Calculations on an O vacancy in amorphous InGaZnO4 of low density (5.24 g/cm³) with DD-PBE0 (remark: a learned potential made the glass; not checked against measurements) yield a sample-to-sample standard deviation of the ε(+2/0) charge transition level, each charge state at its most stable site of 0.17 eV.